Computed values

Crystal	Symmetry	Case	Method	Remark	me* [mₑ]
ScIn2BN4	R3m	-	rev-vdW-DF2	-	0.13
MgCd3Hf4N8	C2	-	TM	-	0.47
Al₄B₃P₇	Imm2	same cell size and shape as Al₄B₃As₇	PBEsol	doubtful	0.34
hexagonal barium fluoride	-	at a pressure of 12 GPa	WC	-	0.54
C₁₂H₁₂Cl₄N₂Ni	P-1	same cell size and shape as C₁₂H₁₂Cl₄N₂Pd	r²SCAN+D3(BJ)	-	1.04
CaB2Te4	I4/m	-	rVV10	-	0.51
scheelite zirconium germanate	-	-	GLLB-SC	-	0.90
alpha-BeCl2	Ibam	-	r2SCAN	-	0.62
ordered Zr₀.₇₅Ti₀.₂₅Se₂	P-43m	-	WC	doubtful: the gap is so narrow that the bands may be inverted	0.41
ScAg2BiS4	P2/m	-	AK13	-	0.28
AlFeNaH₆	P312	ε_biax = -0.75% in the (0001) plane	HSE06	-	1.09
C₁₄H₁₂O₈S₄	P-1	-	rVV10	doubtful	3.26